Calculated properties

| compound | system | functional | Sc-O Wiberg bond order (bond to the leaving group) | partial charge on the central Sc from IAO population analysis [e] | IAO charge on the leaving O [e] |
|---|---|---|---|---|---|
| the second intermediate in the aqueous cleavage of the Sc-O bond of ScF2(H2O)-OSc(OH)2(H2O) (a cluster model of Sc2O3) by H2O2 (keeping its O-O bond) | 3 further explicit waters, etchant at 1 mol/L, a path on which the metal first binds the new group; at this point: with the bond whole and a new group other than water on the metal | ωB97M-V/SMD//B3LYP-D4 | 0.48 | 1.43 | -0.82 |